DFT results

## bare Mo(110) versus amorphous Si₃N₄ with surface densities of 4.3 nm⁻² NH₂ and 4.3 nm⁻² NH, initial uptake of tetrakis(dimethylamido)molybdenum after the inhibitor acetylacetone (enol) (100 Pa; a layer with a one-molecule gap in each cell wherever it stays), precursor pressure of 10 Pa
transition-state theory on r2SCAN+rVV10 (no better than guessing on published processes) results
remark: this method missed its lab check on sticking probabilities; first steps on ideal surfaces, not a film's selectivity; one patch of a glass that a learned potential made; the reference surface relaxed to a lower form; the slab has a lower form; this approach missed its lab check on selectivity; uptake on Mo(110) may be too high
log10 of the uptake rate ratio of Mo(110) to Si₃N₄ at 150 °C: -4.1
log10 of the uptake rate ratio of Mo(110) to Si₃N₄ at 250 °C: -3.8
log10 of the uptake rate ratio of Mo(110) to Si₃N₄ at 350 °C: -3.6